Relaxed structures from a DFT study of Mn on In's site at the P core of the perfect 60° dislocation in InP (F-43m)

They can include metastable forms and reference structures, such as a clean host or a free molecule. Learned potentials proposed many of the starting structures, and made any amorphous part.

The defect in the dipole's cell (In287MnP288, charge +1, net moment 3 μB), relaxed in r2SCAN:
576
Lattice="19.6787 -20.5315 -0.9592 23.5939 20.5315 0.4259 0 0 16.707" pbc="T T T"
P 25.759 -0.468 -0.332
P 23.931 -3.845 -0.056
In 19.063 -2.976 -0.063
P 16.722 -3.887 0.015
In 26.343 -2.987 -0.049
P 21.714 -7.255 0.119
P 29.091 -7.187 0.143
In 24.119 -6.406 0.093
P 31.575 -3.566 0.098
P 21.513 -17.531 0.21
In 23.966 -16.649 0.207
P 24.135 -14.084 0.225
In 26.578 -13.25 0.237
P 26.642 -10.666 0.196
In 21.779 -9.815 0.198
In 29.076 -9.799 0.226
In 16.92 -6.428 0.192
In 31.518 -6.222 0.198
Mn 12.046 -3.17 0.194
In 16.808 -16.686 0.268
P 16.953 -14.133 0.332
In 19.345 -13.242 0.259
P 19.381 -10.685 0.254
In 14.637 -9.883 0.387
P 14.58 -7.359 0.397
In 34.205 -2.891 0.412
P 12.249 -10.716 0.534
P 42.143 -0.467 0.583
In 37.473 0.436 0.617
In 9.876 -6.498 0.653
P 35 -0.414 0.696
P 7.463 -7.27 0.76
P 9.949 -3.96 0.832
P 38.002 2.956 0.769
In 5.368 -2.925 0.92
In 33.448 4.066 0.943
In 35.858 7.299 0.888
P 33.441 6.572 1.003
P 6.098 -0.435 1.118
In 1.319 0.468 1.107
P 31.09 3.185 1.072
In 31.046 10.73 1.105
In 8.626 0.411 1.199
P 9.218 2.921 1.206
In 28.671 7.375 1.178
P 28.645 9.905 1.207
In 11.79 3.656 1.343
P 11.772 6.278 1.279
P 26.322 6.435 1.307
In 14.195 7.218 1.338
P 14.209 9.83 1.266
P 21.486 9.812 1.346
In 16.647 10.675 1.332
In 23.885 10.693 1.309
P 16.728 13.258 1.331
P 23.955 13.251 1.346
In 26.348 14.156 1.296
In 26.451 3.889 1.363
P 19.112 6.386 1.393
In 21.518 7.25 1.376
In 19.175 14.093 1.369
P 19.405 16.656 1.436
P 26.555 16.709 1.389
In 21.864 17.545 1.438
P 16.85 2.95 1.47
P 24.11 2.965 1.477
In 19.263 3.823 1.486
P 14.886 -0.544 1.551
In 17.256 0.402 1.65
P 22.164 -0.459 1.74
P 29.317 -0.418 1.723
In 24.529 0.433 1.723
P 20.279 -3.85 2.043
In 15.375 -3.057 2.009
In 22.662 -2.986 2.009
In 31.42 0.86 2.025
P 27.678 -3.802 2.076
In 30.119 -2.893 2.125
P 25.375 -7.242 2.194
In 20.493 -6.402 2.202
In 27.797 -6.379 2.215
P 13.037 -3.99 2.214
P 17.937 -17.574 2.347
In 20.353 -16.658 2.304
P 20.524 -14.101 2.343
In 22.938 -13.229 2.315
P 22.992 -10.664 2.289
P 30.277 -10.715 2.329
In 18.194 -9.825 2.346
In 25.413 -9.816 2.278
P 18.116 -7.277 2.285
P 32.732 -7.159 2.311
In 15.809 -13.248 2.433
P 15.818 -10.712 2.468
In 13.354 -6.498 2.461
In 35.205 -6.387 2.458
P 35.394 -3.809 2.508
In 11.043 -9.908 2.628
In 37.913 -2.993 2.569
P 11.006 -7.398 2.708
P 38.568 -0.486 2.698
In 41.02 0.429 2.678
In 34.047 0.683 2.825
In 6.292 -6.437 2.866
In 8.765 -3.143 2.94
In 36.949 3.92 2.871
P 6.379 -3.899 2.989
P 34.556 3.164 3.009
P 37.013 6.446 2.962
In 32.256 7.377 3.104
P 2.473 -0.426 3.18
In 4.946 0.466 3.209
P 5.481 2.999 3.249
In 29.915 4.051 3.172
P 32.216 9.89 3.177
P 9.562 -0.717 3.297
In 7.983 3.809 3.295
P 8.103 6.39 3.291
P 29.867 6.56 3.252
In 13.006 10.75 3.341
In 27.45 10.73 3.306
P 13.142 2.859 3.438
P 15.455 6.379 3.442
In 10.564 7.202 3.357
In 25.115 7.283 3.398
P 17.864 9.815 3.426
P 25.073 9.833 3.389
In 20.286 10.669 3.436
P 27.489 13.27 3.368
In 22.784 14.114 3.442
P 27.644 3.013 3.456
In 15.563 3.797 3.53
P 22.735 6.396 3.466
In 17.88 7.241 3.473
P 20.367 13.234 3.455
P 23.018 16.671 3.517
In 25.438 17.593 3.49
In 13.595 0.293 3.563
P 20.512 2.965 3.593
In 22.894 3.841 3.553
P 18.526 -0.453 3.779
P 25.757 -0.469 3.846
In 20.907 0.421 3.788
In 28.075 0.502 3.773
P 16.624 -3.88 4.139
P 23.93 -3.845 4.12
In 18.988 -2.981 4.075
In 26.342 -2.987 4.128
P 21.714 -7.254 4.297
P 29.091 -7.187 4.322
In 24.119 -6.406 4.27
P 31.575 -3.567 4.275
P 21.518 -17.533 4.385
In 16.808 -16.687 4.444
In 23.972 -16.657 4.381
P 24.138 -14.09 4.401
In 26.582 -13.255 4.418
In 19.344 -13.241 4.435
P 19.382 -10.685 4.431
P 26.644 -10.669 4.375
In 21.779 -9.814 4.374
In 29.078 -9.799 4.406
In 16.895 -6.416 4.358
In 31.519 -6.223 4.376
P 11.456 -0.695 4.434
P 16.954 -14.135 4.51
P 14.541 -7.316 4.544
In 12.072 -3.163 4.469
In 14.618 -9.85 4.55
In 34.204 -2.891 4.588
P 12.239 -10.707 4.702
In 9.817 -6.621 4.817
P 42.154 -0.467 4.756
In 37.47 0.436 4.792
P 7.405 -7.332 4.939
P 34.998 -0.414 4.872
P 38.001 2.956 4.946
P 9.804 -4.131 4.973
In 5.364 -2.929 5.106
In 33.448 4.069 5.119
In 35.856 7.307 5.062
P 31.09 3.185 5.248
P 33.44 6.575 5.176
P 6.06 -0.443 5.31
In 8.581 0.409 5.35
In 1.336 0.464 5.274
In 31.013 10.682 5.283
P 9.22 2.916 5.386
In 28.657 7.352 5.354
P 14.211 9.833 5.444
P 28.616 9.877 5.384
In 11.798 3.632 5.5
In 26.444 3.878 5.539
P 11.775 6.268 5.455
P 26.309 6.422 5.484
In 14.192 7.221 5.514
P 21.49 9.816 5.522
In 16.649 10.677 5.509
In 23.889 10.695 5.485
P 16.729 13.26 5.509
P 23.958 13.252 5.521
In 19.177 14.095 5.546
In 26.351 14.154 5.472
P 16.861 2.966 5.646
P 19.119 6.396 5.57
In 21.524 7.255 5.553
P 19.408 16.657 5.612
P 26.554 16.704 5.566
In 21.868 17.546 5.614
P 14.938 -0.535 5.722
P 24.102 2.958 5.654
In 19.27 3.833 5.664
In 17.281 0.42 5.842
P 22.149 -0.46 5.914
P 29.319 -0.418 5.899
In 24.517 0.426 5.898
P 20.243 -3.847 6.186
In 22.635 -2.99 6.168
In 31.421 0.861 6.203
P 27.678 -3.802 6.252
In 15.492 -3.015 6.257
In 30.12 -2.893 6.301
P 18.1 -7.27 6.448
P 25.375 -7.242 6.37
In 20.479 -6.397 6.371
In 27.797 -6.379 6.392
P 17.936 -17.574 6.523
In 20.352 -16.659 6.476
P 20.523 -14.101 6.518
In 22.937 -13.229 6.487
P 22.992 -10.664 6.464
P 30.278 -10.722 6.508
In 18.186 -9.82 6.516
In 25.412 -9.815 6.454
P 32.731 -7.16 6.488
In 15.805 -13.24 6.602
P 15.807 -10.701 6.625
In 35.204 -6.387 6.635
P 13.21 -3.982 6.586
In 13.361 -6.5 6.655
P 35.393 -3.808 6.684
In 37.912 -2.992 6.745
In 11.047 -9.913 6.812
In 41.017 0.429 6.846
P 11.011 -7.404 6.885
P 38.565 -0.485 6.872
In 6.285 -6.441 7.048
In 34.048 0.683 7.002
In 36.949 3.922 7.046
In 8.783 -3.167 7.093
P 37.011 6.449 7.135
P 6.383 -3.904 7.172
P 34.556 3.165 7.184
In 29.914 4.048 7.349
In 32.257 7.373 7.282
P 2.459 -0.428 7.364
In 4.929 0.464 7.396
P 5.479 2.994 7.428
P 29.866 6.556 7.428
P 32.217 9.885 7.353
P 9.543 -0.727 7.471
In 7.986 3.797 7.473
P 8.105 6.381 7.471
In 10.567 7.191 7.532
In 13.005 10.748 7.518
In 27.445 10.726 7.486
P 27.482 13.265 7.549
P 13.141 2.85 7.606
P 27.643 3.01 7.633
P 15.453 6.377 7.618
P 22.734 6.396 7.645
In 17.878 7.24 7.649
In 25.113 7.281 7.577
P 17.864 9.814 7.603
P 25.068 9.831 7.568
In 20.286 10.669 7.612
P 20.368 13.234 7.631
In 22.785 14.113 7.618
In 13.571 0.276 7.689
In 15.559 3.793 7.703
In 22.895 3.842 7.732
P 23.018 16.669 7.694
In 25.439 17.59 7.669
P 20.514 2.969 7.772
In 28.073 0.499 7.948
P 18.537 -0.452 7.971
P 25.754 -0.47 8.019
In 20.913 0.428 7.974
P 23.918 -3.845 8.282
In 19.048 -2.975 8.274
In 26.333 -2.989 8.298
In 24.112 -6.405 8.442
P 16.705 -3.88 8.361
P 26.643 -10.666 8.55
In 21.774 -9.813 8.547
P 21.706 -7.252 8.465
P 29.091 -7.189 8.498
In 16.907 -6.421 8.542
P 31.576 -3.567 8.452
P 21.512 -17.533 8.559
In 16.806 -16.683 8.619
In 23.965 -16.649 8.551
P 24.135 -14.085 8.576
In 26.579 -13.251 8.588
In 19.342 -13.24 8.609
P 19.376 -10.683 8.601
In 29.078 -9.802 8.582
In 31.519 -6.223 8.553
P 11.434 -0.661 8.612
P 16.948 -14.128 8.682
In 14.627 -9.871 8.73
P 14.56 -7.343 8.722
In 12.07 -3.119 8.72
In 34.205 -2.89 8.766
P 12.243 -10.716 8.883
P 42.133 -0.468 8.93
In 9.825 -6.622 8.994
P 35.001 -0.413 9.05
In 37.474 0.438 8.969
P 7.411 -7.334 9.116
P 9.81 -4.131 9.149
P 38 2.959 9.123
In 35.857 7.299 9.241
In 5.364 -2.936 9.284
In 33.447 4.064 9.295
In 1.304 0.468 9.443
P 31.09 3.181 9.424
P 33.44 6.569 9.354
P 6.049 -0.45 9.497
In 8.585 0.374 9.543
In 28.659 7.351 9.531
In 31.015 10.68 9.458
P 9.213 2.89 9.569
P 11.774 6.25 9.633
P 14.208 9.827 9.622
P 28.618 9.876 9.561
In 11.79 3.604 9.668
In 26.446 3.878 9.716
P 19.113 6.39 9.747
P 26.31 6.423 9.661
In 14.187 7.213 9.689
In 21.519 7.251 9.73
P 21.486 9.812 9.7
In 16.646 10.674 9.686
In 23.884 10.691 9.663
P 23.953 13.248 9.7
P 16.727 13.257 9.686
In 19.174 14.092 9.722
In 26.346 14.149 9.651
P 26.553 16.699 9.747
P 16.852 2.956 9.822
P 24.105 2.96 9.832
In 19.262 3.826 9.842
P 19.404 16.655 9.789
In 21.862 17.543 9.789
P 14.899 -0.544 9.914
In 17.256 0.406 10.019
P 22.161 -0.461 10.091
P 29.317 -0.42 10.074
In 24.526 0.429 10.076
P 20.282 -3.849 10.38
P 27.673 -3.802 10.424
In 15.513 -3.009 10.44
In 22.664 -2.989 10.353
In 31.422 0.856 10.377
P 25.371 -7.241 10.543
In 30.116 -2.894 10.476
P 22.988 -10.663 10.638
In 25.41 -9.814 10.628
P 18.111 -7.277 10.63
In 20.489 -6.4 10.551
In 27.794 -6.379 10.566
P 17.935 -17.573 10.698
In 20.352 -16.659 10.653
P 20.521 -14.101 10.692
In 22.936 -13.228 10.663
P 30.277 -10.728 10.684
In 18.19 -9.825 10.696
P 32.73 -7.163 10.665
In 15.806 -13.243 10.783
P 15.81 -10.704 10.813
In 13.373 -6.534 10.825
In 35.203 -6.389 10.812
P 13.248 -4.019 10.773
P 35.393 -3.81 10.861
In 37.911 -2.993 10.922
In 11.049 -9.919 10.99
In 41.018 0.429 11.029
P 11.014 -7.411 11.064
P 38.566 -0.486 11.051
In 6.288 -6.448 11.223
In 34.048 0.683 11.18
In 36.947 3.923 11.226
In 8.795 -3.192 11.28
P 37.01 6.45 11.317
P 6.391 -3.911 11.35
P 34.555 3.165 11.364
P 2.418 -0.426 11.532
In 4.866 0.478 11.539
In 29.916 4.045 11.526
In 32.258 7.369 11.459
P 32.218 9.881 11.528
P 5.465 2.998 11.598
In 7.972 3.807 11.634
P 8.098 6.387 11.643
P 29.867 6.554 11.604
P 9.563 -0.758 11.706
In 10.565 7.183 11.704
P 25.067 9.83 11.745
In 13.004 10.744 11.695
In 27.445 10.724 11.662
P 27.484 13.263 11.726
P 13.127 2.833 11.797
P 27.644 3.01 11.81
P 15.447 6.367 11.795
P 22.733 6.396 11.821
In 17.873 7.234 11.826
In 25.113 7.28 11.754
P 17.86 9.809 11.78
In 20.282 10.665 11.79
P 20.363 13.23 11.809
In 22.779 14.11 11.796
In 25.429 17.586 11.842
In 13.627 0.285 11.95
P 20.513 2.969 11.949
In 15.554 3.784 11.881
In 22.895 3.842 11.908
P 23.01 16.667 11.871
P 18.546 -0.455 12.138
In 20.92 0.428 12.146
In 28.076 0.499 12.126
P 25.758 -0.47 12.198
P 16.73 -3.886 12.532
P 23.93 -3.845 12.47
In 19.069 -2.973 12.455
In 26.343 -2.989 12.479
P 21.712 -7.254 12.646
In 24.117 -6.406 12.621
P 31.573 -3.567 12.627
P 21.511 -17.531 12.738
In 23.963 -16.651 12.73
P 26.64 -10.666 12.725
In 21.777 -9.815 12.726
P 29.089 -7.188 12.673
In 16.914 -6.427 12.721
In 31.517 -6.223 12.728
In 16.808 -16.687 12.796
P 24.133 -14.086 12.753
In 26.577 -13.251 12.765
In 19.344 -13.242 12.787
P 19.38 -10.686 12.78
In 29.076 -9.801 12.755
P 11.476 -0.8 12.802
P 16.952 -14.134 12.859
In 14.628 -9.864 12.915
P 14.562 -7.334 12.914
In 12.134 -3.267 12.928
In 34.203 -2.891 12.942
P 12.242 -10.704 13.07
P 42.14 -0.468 13.114
In 37.472 0.435 13.146
In 9.83 -6.645 13.182
P 35 -0.414 13.226
P 7.412 -7.344 13.292
P 9.82 -4.155 13.338
P 38.001 2.956 13.299
In 35.857 7.309 13.422
In 5.361 -2.943 13.451
In 33.448 4.07 13.475
P 33.441 6.576 13.535
P 5.962 -0.434 13.638
In 1.316 0.469 13.636
P 31.09 3.188 13.605
In 31.016 10.672 13.633
In 8.434 0.396 13.656
P 9.177 2.884 13.73
In 28.659 7.349 13.706
P 28.617 9.872 13.737
In 11.759 3.594 13.844
P 11.765 6.24 13.811
P 26.31 6.421 13.838
P 14.205 9.818 13.799
In 23.885 10.691 13.84
In 26.345 14.15 13.825
In 26.446 3.877 13.893
P 19.113 6.39 13.923
In 14.182 7.203 13.867
In 21.519 7.251 13.907
P 21.486 9.812 13.877
In 16.643 10.668 13.863
P 23.952 13.248 13.876
P 16.725 13.253 13.863
In 19.172 14.09 13.9
P 26.548 16.701 13.921
P 16.854 2.953 13.999
P 24.105 2.959 14.008
In 19.264 3.828 14.019
P 19.403 16.654 13.966
In 21.861 17.544 13.968
P 14.943 -0.536 14.119
In 17.295 0.409 14.195
P 22.16 -0.462 14.269
P 29.32 -0.417 14.253
In 24.526 0.428 14.253
In 22.665 -2.989 14.536
P 20.282 -3.849 14.569
P 27.677 -3.801 14.605
In 15.548 -3.017 14.602
In 31.422 0.863 14.557
P 25.374 -7.241 14.723
In 20.493 -6.401 14.73
In 27.797 -6.378 14.744
In 30.119 -2.892 14.654
In 20.352 -16.658 14.833
In 22.937 -13.228 14.842
P 22.99 -10.663 14.817
In 25.411 -9.814 14.806
P 18.116 -7.28 14.81
P 32.73 -7.162 14.841
P 17.936 -17.573 14.877
P 20.522 -14.1 14.872
P 30.276 -10.722 14.858
In 18.194 -9.828 14.874
In 15.81 -13.248 14.959
P 15.816 -10.712 14.989
In 13.402 -6.518 15.037
In 35.203 -6.388 14.988
P 35.392 -3.81 15.038
P 13.294 -3.997 15.051
In 37.911 -2.993 15.099
In 11.053 -9.893 15.18
P 38.565 -0.486 15.228
In 41.017 0.43 15.208
P 11.033 -7.38 15.262
In 6.276 -6.469 15.394
In 8.759 -3.217 15.446
In 34.048 0.682 15.356
In 36.95 3.919 15.401
P 6.363 -3.936 15.527
P 34.557 3.164 15.54
P 37.014 6.446 15.491
In 32.261 7.383 15.64
P 11.477 -1.199 15.729
P 2.449 -0.426 15.723
In 29.916 4.055 15.705
P 32.225 9.897 15.709
P 9.372 -0.729 15.754
In 4.909 0.481 15.759
P 5.469 3.005 15.782
In 7.974 3.805 15.813
P 8.098 6.386 15.821
P 29.87 6.564 15.783
In 27.444 10.718 15.84
In 10.56 7.193 15.876
In 25.114 7.279 15.931
P 25.067 9.828 15.922
In 13.004 10.747 15.869
P 27.474 13.255 15.902
P 13.094 2.819 15.986
P 27.646 3.015 15.987
P 15.439 6.35 15.972
P 22.734 6.395 15.998
In 17.867 7.224 16.003
P 17.857 9.802 15.957
In 20.279 10.662 15.966
P 20.363 13.228 15.985
In 22.78 14.11 15.973
P 23.013 16.668 16.048
In 25.432 17.59 16.021
In 13.59 0.284 16.123
P 20.515 2.967 16.124
In 15.546 3.762 16.06
In 22.896 3.842 16.084
P 18.549 -0.458 16.323
In 20.923 0.428 16.327
In 28.077 0.503 16.303
